{"compound": "gaseous S(OEt)2", "system": "name: diethoxosulfur", "method": "binary-encounter-Bethe (BEB) theory on G0W0 levels//ωB97X-D3(BJ)", "remark": "not checked against measurements", "electron-impact ionisation rate coefficient for Maxwellian electrons at kT = 2 eV [m³/s]": 4.6e-16, "electron-impact ionisation rate coefficient for Maxwellian electrons at kT = 3 eV [m³/s]": 3.5e-15, "electron-impact ionisation rate coefficient for Maxwellian electrons at kT = 5 eV [m³/s]": 2.3e-14, "electron-impact ionisation rate coefficient for Maxwellian electrons at kT = 10 eV [m³/s]": 1.2e-13}
{"compound": "hydroxylated α-Al2O3(0001) with a bridging OH density of 15.3 nm⁻²", "system": "band of the symmetric C-H stretch of CH3 bonded to O (2 modes per cell) at the reacting site after the step O-H* + SiPh(OMe)3 → O-SiPh(OMe)2* + MeOH, 1.4 nm² cell", "method": "GGA-PBEsol", "remark": "not checked against measurements; the product may have lower forms", "IR intensity per cell with the field normal to the surface [km/mol]": 50}
{"compound": "GaAlAs2:Be (P-4m2, [Be] = 6.8×10²⁰ cm⁻³, 6.25% of Ga sites)", "system": "ordered alloy, periodic array of neutral dopants, at the undoped r2SCAN lattice, no spin-orbit coupling", "method": "LAK on r²SCAN geometries", "remark": "not checked against measurements", "calculated undoped host band gap [eV]": 1.811}
{"compound": "reaction Ir(CH2CHCH2)(CH2CCH2)* → Ir(CH2CHCH2)* + CH2CCH2* on Si-terminated IrSi(011) (axes b < a < c) precovered with 15.3 Si per nm²", "system": "1.57 nm² cell", "method": "harmonic transition-state theory on rev-vdW-DF2", "remark": "this method missed its lab check on clean surfaces' barriers; the surface itself rearranges; the saddle has no imaginary mode on a rigid slab; the layer is metastable; the saddle is mainly another motion than the bond's breaking", "log10 of the rate constant of the forward reaction in s⁻¹ at 200 °C": 1.8, "log10 of the rate constant of the forward reaction in s⁻¹ at 300 °C": 3.8, "log10 of the rate constant of the forward reaction in s⁻¹ at 400 °C": 5.1}
{"compound": "amorphous InGaZnO4 (cooled at 270 K/ps)", "system": "O atom (neighbours Zn at 1.99 Å (which has 3 O), Ga at 1.99 Å (5 O), Ga at 2.05 Å (5 O), In at 2.20 Å (6 O); 2.74 Å from the defect) at an O vacancy (charge 0; the missing O was bonded to 1 Ga and 2 Zn; nearest metals Ga at 1.5 Å, Zn at 1.7 Å, Zn at 1.9 Å, Ga at 2.7 Å and Ga at 2.7 Å), 1 eV broadening, energy scale calibrated to ZnO's measured peak", "method": "r²SCAN with half a core hole", "remark": "not checked against measurements; a learned potential made the glass; includes a lasting rearrangement of the glass", "O K-edge XANES peak height (absolute cross section, peak 1 of 3) [Mb]": 1.49, "O K-edge XANES peak height (absolute cross section, 2nd of 3 peaks) [Mb]": 0.96, "O K-edge absorption cross section at the 3rd of 3 peaks [Mb]": 0.63}
{"compound": "CH2CHCH2* dissociation to CH2CHCH* + H* on the Si-terminated (011) surface of MnP-type RhSi, axes ordered b < a < c, with a precoverage of 10.1 Si per nm²", "system": "1.58 nm² cell", "method": "harmonic transition-state theory on optB88-vdW//rev-vdW-DF2", "remark": "the same calculation in rev-vdW-DF2 missed its lab check on clean surfaces' barriers; the surface itself rearranges; an adsorbed state may be short-lived; the search may have missed a lower arrangement of the layer", "log10 of the rate constant of the forward reaction in s⁻¹ at 200 °C": -3.9, "log10 of the rate constant of the forward reaction in s⁻¹ at 300 °C": -0.8, "log10 of the rate constant of the forward reaction in s⁻¹ at 400 °C": 1.3}
{"compound": "scission of surface-bound W(CH3)(CH) into surface-bound W(CH3) and CH on W(110)", "method": "rev-vdW-DF2", "remark": "this method puts whole depositions too far uphill", "Δ_rE for separately adsorbed species [eV]": 0.15}
{"compound": "zinc-blende InP", "system": "In on the P site, net spin 3 μB at charge +1 and 2 μB at charge 0", "method": "HISS + one-dimensional multiphonon theory with HSE06 coupling", "remark": "from an extrapolated curve; other routes probably dominate; depends on where the coupling is taken; such values missed their lab check badly, and real capture can be far faster", "direct NMP electron capture cross section, 300 K, charge state +1 [cm²]": 1.8e-20}
{"compound": "ClF3 adsorbed on NH2/NH3-terminated GaN(0001), 3 NH2 and 1 NH3 per 4 top Ga atoms", "system": "coverage 0.95 per nm², reacted: split into F2Cl (unbound) and F (on N), 1 Cl-F bond opened", "method": "r²SCAN+rVV10", "remark": "not checked against measurements; the slab has an unscreened polarization field; other products may be lower", "reactive adsorption energy E_ads vs. gas-phase adsorbate (more negative = stronger binding) [eV]": -2.27}
{"compound": "WS2", "system": "knocked-on tungsten atom, 2H polytype, bonded to 6 S, 150-atom cell at 0 K, at r2SCAN+rVV10's lattice, kicked about 3° off [0001], 48° from pointing at a bonded neighbour, on a line that passes 0.2 Å from the S atom 4.7 Å ahead, one trajectory after a recoil of 15.7 eV", "method": "r²SCAN", "remark": "not checked against measurements", "trajectory's peak potential energy above that of the defect-free crystal [eV]": 13.69}
{"compound": "bimolecular gas-phase exchange MoO2Br2 + GeH4 → MoH(O)2Br + GeH3Br", "method": "transition-state theory with Eckart tunneling on r²SCAN-D4//ωB97X-D3(BJ)", "remark": "not checked against measurements", "log10 rate constant (cm3 molecule-1 s-1, 100 °C, high-P limit)": -30.7, "log10 rate constant (cm3 molecule-1 s-1, 200 °C, high-P limit)": -27.0, "log10 rate constant (cm3 molecule-1 s-1, 300 °C, high-P limit)": -24.6, "log10 rate constant (cm3 molecule-1 s-1, 400 °C, high-P limit)": -22.8}
{"compound": "a-Ga-Zn-O (cation ratio Ga:Zn = 2:1)", "system": "O atom (bonded to 1 Ga and 2 Zn; 2.99 Å from the defect) at an O vacancy holding one H (charge +1; as H on metal; the missing O was bonded to 2 Ga and 1 Zn; nearest metals Ga at 1.7 Å, Zn at 1.8 Å, Ga at 3.0 Å, Zn at 3.3 Å and Ga at 3.5 Å)", "method": "r²SCAN", "remark": "not checked against measurements; a learned potential made the glass; without the cell's charged background, about 0.2 eV higher per unit of positive charge; with the core hole its sign may differ", "O 1s binding energy shift in the initial-state approximation, relative to the O mean in the pristine film [eV]": -0.36, "change in the atom's initial-state O 1s binding energy on introducing the defect [eV]": 0.03}